Simulation summary

## In₂AlGa₃Sb₆ in P1, no. 1
SOGGA11 results
heat of formation: -0.01 eV/atom

## BaMg₂P₂O₈ in R-3, no. 148
optB86b-vdW results
remark: doubtful: it includes the strain energy of another functional's geometry
heat of formation: -2.93 eV/atom

## InGa2AlSb2As2 in Cm
DFT-PBEsol results
heat of formation: -0.18 eV/atom

## Zr₂Cu₂GaAl in P-6m2, no. 187
DFT (LDA) results
remark: doubtful: it includes the strain energy of another functional's geometry
heat of formation: -0.40 eV/atom

## Sc3Al2GaN6 in P3m1
PET-MAD-S 1.6+D3(BJ) (machine-learned potential) results
heat of formation: -1.59 eV/atom

## Ni₄ZnSb in C2/m, no. 12
DFT (r2SCAN) results
heat of formation: -0.06 eV/atom

## Nb₄InZnC₂ in P-6m2, no. 187
MACE-MPA-0 (machine-learned potential) results
heat of formation: -0.42 eV/atom

## ZnWN₂ in P6₃mc, no. 186
rev-vdW-DF2 results
heat of formation: -0.45 eV/atom